PBEsol+DMFT run on Cr4Zn2CN (P-3m1) finished: largest lasting moment of a d shell in the paramagnet = 0.731 μB, largest instantaneous moment of a d shell = 2.186 μB, mass enhancement of the quasiparticles = 1.579
PBEsol run on MgLa3Ru (Pm-3m), +0.5% biaxial strain in the (001) plane finished: density of states within about 0.2 eV of the Fermi level = 0.945 states/eV per atom, energy relative to the unstrained cell = 0.422 meV/atom, mean in-plane stress, positive in tension = 0.454 GPa
HSE06 run on MnRu2Ga (R-3m) finished: volume = 13.4 Å³/atom
vdW-DF2 run on KCuH3 (No. 139) finished: elastic constant C13 = 12.44 GPa, elastic constant C33 = 41.36 GPa, elastic constant C44 = 16.90 GPa, Poisson's ratio (Hill average) = 0.208, longitudinal speed of sound in a polycrystal = 3.906 km/s, transverse speed of sound in a polycrystal = 2.372 km/s
rVV10 run on C6H4Br2O2Te (No. 7) finished: hole mass (harmonic mean over directions) = 1.534 m_e, shear modulus (Hill average) = 5.99 GPa, Young's modulus (Hill average) = 15.82 GPa, Poisson's ratio (Hill average) = 0.322
LDA run on Cd2MgSSe2 (No. 164) finished: formation energy = -0.77 eV/atom
r2SCAN run on YCoF5 (No. 15) finished: formation energy = -3.49 eV/atom
HSE06 run on MgZnPt3Si (No. 160) finished: volume = 15.7 Å³/atom
HSEsol run on tetragonal TaRu, (100)-plane biaxial strain: +1% finished: density of states within about 0.2 eV of the Fermi level = 0.647 states/eV per atom, mean Fermi velocity = 7.170 10⁵ m/s
PET-MAD-S 1.6 (machine-learned potential) run on LaHgPb (No. 186) (remark: doubtful: it relaxed to a cell whose proportions differ from the given one's by over 8%) finished: elastic constant C44 = 26.92 GPa, Poisson's ratio (Hill average) = 0.339, longitudinal speed of sound in a polycrystal = 2.689 km/s, transverse speed of sound in a polycrystal = 1.326 km/s, elastic Debye temperature = 143.9 K
r2SCAN run on Ag2HfSe3 (No. 12), under 1 GPa finished: hole mass (harmonic mean over directions) = 0.791 m_e
PBEsol run on Mg2Hg6S5Se3 (P3m1), +1.2% biaxial strain in the (11-20) plane finished: volume = 26.3 Å³/atom
r2SCAN run on KSnTe2 (No. 140) finished: calculated band gap = 0.00 eV
BLYP run on MgTaAg6 (No. 123) finished: volume = 19.2 Å³/atom
PBEsol run on LaMn2Si2N (No. 65), [100] axis strained uniaxially by -1% finished: net magnetic moment = 0.00 μB/atom
PET-OMat-S+D3(BJ) (machine-learned potential) run on Ag2B2S3Se (No. 1), ordered P1 structure with 42% unlike-atom pairs finished: bulk modulus = 88 GPa
GW (G₀W₀@PBE) run on Si (No. 12), (010)-plane biaxial strain: +2.4% finished: calculated smallest direct gap = 1.504 eV; vs experiment: unstrained Si (phase not stated): smallest direct gap 3.4 eV (4 K)
PET-OMat-S (machine-learned potential) run on Sc2PdAg (No. 225) finished: bulk modulus = 93 GPa
MACE-MPA-0 (machine-learned potential) run on RbFeO6I (No. 149) finished: lowest optical phonon at the zone centre (negative if imaginary) = 49.44 cm⁻¹
r2SCAN run on V4AlB5 (No. 38) finished: volume = 9.5 Å³/atom
HSE06+D3(BJ) run on C22H19NOSe (No. 1), under 1 GPa finished: calculated band gap = 3.04 eV
r2SCAN run on YRuH6 (No. 12) finished: density of states within about 0.2 eV of the Fermi level = 0.286 states/eV per atom
PBEsol run on CaPbSn2O6 (No. 123) finished: volume = 13.3 Å³/atom
HSE06 run on Pt5Mn (No. 123) (remark: not the ground state) finished: volume = 15.2 Å³/atom
r2SCAN+D3(BJ) run on C10H14O4Pt (No. 2), (001)-plane biaxial strain: -0.8% (remark: doubtful) finished: hole mass (harmonic mean over directions) = 2.239 m_e
MACE-MPA-0 (machine-learned potential) run on Pb4CdS5 (I4/mmm) finished: bulk modulus = 40 GPa
HSE03 run on Hf3Zr2In3 (No. 71), keeping the Hf3Ti2In3 lattice finished: density of states within about 0.2 eV of the Fermi level = 0.588 states/eV per atom
PBEsol run on Pb2Sn2MgS5 (R3m) finished: formation energy = -0.66 eV/atom
SevenNet-0 (machine-learned potential) run on L12 SnNi3 (No. 221) finished: longitudinal speed of sound in a polycrystal = 5.073 km/s, transverse speed of sound in a polycrystal = 2.372 km/s, elastic Debye temperature = 338.6 K
r2SCAN+D3(BJ) run on orthorhombic CuGeO3 (No. 51) finished: largest spin moment on one atom = 0.687 μB
MS0 run on Cu9Zn2Ge (No. 123) finished: calculated band gap = 0.00 eV
r2SCAN run on TaMn2In (No. 123), ferromagnetic order finished: net magnetic moment = 1.35 μB/atom